First-principles data

strontium yttrium scandium oxide Sr4YSc7O16 in Pm by r²SCAN → ρ_calc 4.698 g cm⁻³, nearest-neighbor distance averaged over all atoms 2.173 angstrom, lattice constant a 9.766 angstrom, length of lattice vector b 3.215 angstrom, cell parameter along the c axis 11.37 angstrom, conventional unit cell angle β 90.46 °
Li2GeF6 in P-31m by r²SCAN → ρ_calc 3.845 g cm⁻³, nearest-neighbor distance averaged over all atoms 1.853 angstrom, lattice constant a 4.796 angstrom, cell parameter along the c axis 4.348 angstrom, average distance from the Ge site to its 6 nearest neighbors 1.808 angstrom